Simulation summary

gas-phase reaction HfCpCl3 + Si(OH)(NH2)3 → Hf(OSi(NH2)3)CpCl2 + HCl, second reactant: a molecular model of a silanol on nitride; surface modeled: silicon nitride | PBE0-D3(BJ)//ωB97X-D3(BJ) (remark: not checked against measurements) | ΔH$_r$(T = 298 K): -2.4 kJ mol⁻¹
gas-phase reaction Ni(Me-amd)2 → Ni(Me-amd)(CH3) + CH3NCNCH3, Me-amd: N,N'-dimethylacetamidinate | r2SCAN+rVV10//PBE0-D3(BJ) (remark: not checked against measurements; a ground state's spin is unsure) | ΔH$_r$(T = 298 K): 244.1 kJ mol⁻¹
the gas-phase reaction SiH3N(C(CH3)(NCH(CH3)2))(CH(CH3)2) → CH3CH(CH3)NC(CH3)NC(CH3)CH3 + SiH4 | optB88-vdW//PBE0-D3(BJ) (remark: not checked against measurements) | ΔH$_r$(T = 298 K): 116.5 kJ mol⁻¹
the gas-phase ligand exchange SiCl(CH3)3 + Zn(C2H5)2 → Si(CH2CH3)(CH3)3 + Zn(C2H5)Cl | r2SCAN-D4//ωB97X-D3(BJ) (remark: not checked against measurements) | ΔH$_r$(T = 298 K): -53.3 kJ mol⁻¹
gas-phase reaction B(NEtMe)3 → BH(NEtMe)2 + MeN=CHMe | ωB97M-V//PBE0-D3(BJ) (remark: not checked against measurements) | 298 K reaction enthalpy: 139.7 kJ mol⁻¹ | reaction Gibbs free energy at 298 K and 1 bar: 81 kJ mol⁻¹ | reaction Gibbs free energy at 500 K and 1 bar: 40 kJ mol⁻¹ | reaction Gibbs free energy at 700 K and 1 bar: -1 kJ mol⁻¹
gas-phase protolysis Mo(CH2CHCH2)Cp(CO)2 + HI → Mo(CH2CHCH2)I(CO)2 + CpH | PBE0-D3(BJ)//ωB97X-D3(BJ) (remark: the same calculation in ωB97M-V missed its lab check on transition metals' reaction enthalpies) | ΔH$_r$(T = 298 K): 94.7 kJ mol⁻¹
gas-phase reaction CH3CN → CH2CN + H | rev-vdW-DF2//PBE0-D3(BJ) | ΔH$_r$(T = 298 K): 391.1 kJ mol⁻¹
gas-phase reaction TaCl4(NHEt) → TaHCl4 + HN=CHMe | ωB97M-V//PBE0-D3(BJ) (remark: not checked against measurements) | 298 K reaction enthalpy: 199.7 kJ mol⁻¹ | reaction Gibbs free energy at 298 K and 1 bar: 149 kJ mol⁻¹ | reaction Gibbs free energy at 500 K and 1 bar: 114 kJ mol⁻¹ | reaction Gibbs free energy at 700 K and 1 bar: 78 kJ mol⁻¹
the gas-phase reaction CH3CHCH2 → CH2CHCH2 + H | optB88-vdW//PBE0-D3(BJ) | ΔH$_r$(T = 298 K): 352.7 kJ mol⁻¹
gas-phase reaction GaEt3 + HF → GaEt2F + C2H6 | PBE0-D3(BJ) | 298 K reaction enthalpy: -123.8 kJ mol⁻¹ | entropy of reaction at 298 K and 1 bar: 19 J/(mol K)
metathesis reaction SiF$_4$ + AlH(CH$_3$)$_2$ → SiHF$_3$ + Al(CH$_3$)$_2$F in the gas phase | r2SCAN-D4//ωB97X-D3(BJ) (remark: not checked against measurements) | ΔH$_r$(T = 298 K): -51.5 kJ mol⁻¹
gas-phase formation of SiClF3 and AlCl2F from SiF4 and AlCl3 via ligand exchange | PW6B95-D3(BJ)//ωB97X-D3(BJ) (remark: not checked against measurements) | ΔH$_r$(T = 298 K): 31.0 kJ mol⁻¹
metathesis reaction SiH$_3$N(CH$_3$)$_2$ + Al(CH$_3$)$_2$Cl → SiH$_2$ClN(CH$_3$)$_2$ + AlH(CH$_3$)$_2$ in the gas phase | PBE0-D3(BJ)//ωB97X-D3(BJ) (remark: not checked against measurements) | ΔH$_r$(T = 298 K): 58.3 kJ mol⁻¹
abstraction SnCl$_2$(g) + H(g) → SnCl(g) + HCl(g) | PW6B95-D3(BJ)//ωB97X-D3(BJ) | ΔH$_r$(T = 298 K): -26.1 kJ mol⁻¹
gas-phase reaction Ta(NEt2)5 → Ta(NHEt)(NEt2)4 + C2H4 | ωB97M(2)//PBE0-D3(BJ) (remark: not checked against measurements) | 298 K reaction enthalpy: 68.0 kJ mol⁻¹
the gas-phase reaction MoH2Cp2 + cyclo[OSiH2OSiH2OSiH2] → MoH(OSiH2OSiH2OSiH3)Cp2, second reactant: a molecular model of a siloxane ring of three Si; surface modeled: silica | PW6B95-D3(BJ)//ωB97X-D3(BJ) (remark: not checked against measurements) | ΔH$_r$(T = 298 K): 71.2 kJ mol⁻¹
gas-phase reaction BH2(OiPr) → BH3 + Me2CO | ωB97M(2)//PBE0-D3(BJ) (remark: not checked against measurements) | 298 K reaction enthalpy: 205.1 kJ mol⁻¹
gas-phase reaction Si(CH3)3(N(C(CH3)(NCH3))(CH3)) → Si(CH3)3(N(C(CH3)(N))(CH3)) + CH3 | rev-vdW-DF2//PBE0-D3(BJ) | ΔH$_r$(T = 298 K): 322.0 kJ mol⁻¹
gas-phase reaction InCl2(NiPr2) → InHCl2 + iPrN=CMe2 | ωB97M(2)//PBE0-D3(BJ) (remark: not checked against measurements) | 298 K reaction enthalpy: 80.5 kJ mol⁻¹
gas-phase reaction SnMe(NMe2)3 + HF → SnF(NMe2)3 + CH4 | r2SCAN-D4//PBE0-D3(BJ) (remark: not checked against measurements) | 298 K reaction enthalpy: -95.1 kJ mol⁻¹
gas-phase reaction Al(N(CH3)2)Br2 → Al(N(CH3)2)Br + Br | rev-vdW-DF2//PBE0-D3(BJ) (remark: not checked against measurements) | ΔH$_r$(T = 298 K): 402.3 kJ mol⁻¹
gas-phase ligand exchange NiCp2 + AlH3 → NiHCp + AlH2Cp | PW6B95-D3(BJ)//ωB97X-D3(BJ) (remark: not checked against measurements) | ΔH$_r$(T = 298 K): 81.7 kJ mol⁻¹
gas-phase oxidative addition Rh(C2H4)Cp + SiH2Cl2 → Rh(SiH2Cl)(C2H4)CpCl | PBE0-D3(BJ)//ωB97X-D3(BJ) (remark: the same calculation in ωB97M-V missed its lab check on transition metals' reaction enthalpies) | ΔH$_r$(T = 298 K): -132.5 kJ mol⁻¹
gas-phase reaction InEt2(hmds) + NH3 → InEt2(NH2) + SiMe3(NHSiMe3), hmds: bis(trimethylsilyl)amido | PBE0-D3(BJ) (remark: not checked against measurements) | 298 K reaction enthalpy: 26.2 kJ mol⁻¹ | entropy of reaction at 298 K and 1 bar: 45 J/(mol K)
vapor-phase exchange reaction of RuOF$_4$ with SiH$_3$N(CH$_3$)$_2$ yielding RuO(N(CH$_3$)$_2$)F$_3$ + SiH$_3$F | ωB97M-V//ωB97X-D3(BJ) (remark: not checked against measurements) | ΔH$_r$(T = 298 K): -179.4 kJ mol⁻¹ | reaction Gibbs energy Δ$_r$G at 100 °C and 1 bar: -178.6 kJ mol⁻¹ | reaction Gibbs energy Δ$_r$G at 200 °C and 1 bar: -177.9 kJ mol⁻¹ | reaction Gibbs energy Δ$_r$G at 300 °C and 1 bar: -177.1 kJ mol⁻¹ | reaction Gibbs energy Δ$_r$G at 400 °C and 1 bar: -176.2 kJ mol⁻¹
gas-phase reaction cyclo[C(CH3)CH2CH2CH2CH2CH] → cyclo[C(CH3)CH2CH2CH2CHCH] + H | PBE0-D3(BJ) (remark: not checked against measurements) | ΔH$_r$(T = 298 K): 328.7 kJ mol⁻¹ | entropy of reaction at 298 K and 1 bar: 122 J/(mol K)
the gas-phase reaction MoO2Cl2 + C6H5OH → MoO2(OC6H5)Cl + HCl, second reactant: a molecular model of a phenolic hydroxyl; surface modeled: an oxidised carbon mask, or a resist | PBE0-D3(BJ)//ωB97X-D3(BJ) (remark: not checked against measurements) | ΔH$_r$(T = 298 K): 14.3 kJ mol⁻¹
the gas-phase reaction Ru(cyclo[CHCHCHCHN])(EtCp) + Si(NH2)4 → Ru(EtCp)(NH2) + Si(NH2)3(cyclo[NCHCHCHCH]), second reactant: a molecular model of an amino group; surface modeled: silicon nitride | r2SCAN-D4//ωB97X-D3(BJ) (remark: not checked against measurements) | ΔH$_r$(T = 298 K): 181.5 kJ mol⁻¹
gas-phase formation of Zr(SiHCl$_2$)Cl$_3$ and HCl from ZrCl$_4$ and SiH$_2$Cl$_2$ by silylation | PW6B95-D3(BJ)//ωB97X-D3(BJ) (remark: not checked against measurements) | ΔH$_r$(T = 298 K): 182.1 kJ mol⁻¹
gas-phase abstraction Ru(dmpd)2 + H → Ru(CH3C(CH2)CHC(CH2)CH2)(dmpd) + H2, dmpd: 2,4-dimethylpentadienyl | PW6B95-D3(BJ)//ωB97X-D3(BJ) (remark: the same calculation in ωB97M-V missed its lab check on transition metals' reaction enthalpies) | ΔH$_r$(T = 298 K): -24.8 kJ mol⁻¹
gas-phase reaction Ti(vinyl)Cl3 → TiHCl3 + C2H2 | ωB97M(2)//PBE0-D3(BJ) (remark: not checked against measurements) | 298 K reaction enthalpy: 189.2 kJ mol⁻¹
gas-phase reaction AlBr2I → AlBrI + Br | optB88-vdW//PBE0-D3(BJ) (remark: not checked against measurements) | ΔH$_r$(T = 298 K): 379.5 kJ mol⁻¹